Simulation summary

Nb₃AlN₂ (P6₃/mmc, #194) by GGA-PBEsol => bulk elastic modulus 221 GPa
Pd5InSb (P4/mmm) by PET-OMAD-S (machine-learned potential) => bulk elastic modulus 150 GPa
rock-salt InN (Fm-3m) by CHGNet 0.3.0 (machine-learned potential) => bulk elastic modulus 99 GPa [measured: bulk modulus 170 GPa (rocksalt)]
Xe (P6₃/mmc, #194) by vdW-DF3-opt2 => bulk elastic modulus 4 GPa [measured: bulk modulus 4.3 GPa (hcp)]
Rb₂HgSnSe₄ (I-42m, #121), in the unit cell of K₂HgSnSe₄ by GGA-PBEsol => bulk elastic modulus 29 GPa
Lu₃HfN₄ (Cmmm, #65) by PET-OMAD-S (machine-learned potential) => bulk elastic modulus 217 GPa
Cu₂PbTe₃ (Imm2, #44), under 2 GPa by GGA-PBEsol => bulk elastic modulus 60 GPa
Pd2ZrPb3 (Fmm2) by r²SCAN => bulk elastic modulus 87 GPa
BeZn3Se2Te2 (Pmm2) by SG4 => bulk elastic modulus 60 GPa
Cu₂ZnGeTe₄ (Aem2, #39) by SevenNet-l3i5 (machine-learned potential) => bulk elastic modulus 45 GPa
TaRu₃ (Pm-3m, #221) by HISS => bulk elastic modulus 329 GPa
Rb₃SbTe₄ (I-43m, #217) by GGA-PBEsol => bulk elastic modulus 16 GPa
Sc₂HfIn (P4/mmm, #123) by PET-OMat-S (machine-learned potential) => bulk elastic modulus 71 GPa
LuPd3Au (P1), P1 order with 44% unlike pairs by PET-OMAD-S (machine-learned potential) => bulk elastic modulus 144 GPa
PdZn2 (C2/m) by MACE-MPA-0 (machine-learned potential) => bulk elastic modulus 102 GPa
YAgO₂ (R-3m, #166) by LDA => bulk elastic modulus 124 GPa
CdHg₃Pb₂Si₂P₈ (C2, #5) by PET-OMAD-S (machine-learned potential) => bulk elastic modulus 66 GPa
SrLiBi (P-6m2) by PET-MAD-S 1.6 (machine-learned potential) => bulk elastic modulus 29 GPa
Co2PdNi6 (C2/m) by MACE-MPA-0 (machine-learned potential) => bulk elastic modulus 208 GPa
Bi4Te2S (R-3m), on the lattice of Sb4Te2S by r2SCAN+D3(BJ) => bulk elastic modulus 51 GPa
Ru₄NiAl₃ (P4/mmm, #123) by MACE-MPA-0 (machine-learned potential) => bulk elastic modulus 203 GPa
RbLiHfF₆ (P312, #149) by PET-MAD-S 1.6 (machine-learned potential) => bulk elastic modulus 29 GPa
TaMn4Au (F-43m) by MACE-MPA-0 (machine-learned potential) => bulk elastic modulus 178 GPa
Hg₂Sn₂AsSb₃ (Cm, #8) by SevenNet-l3i5 (machine-learned potential) => bulk elastic modulus 34 GPa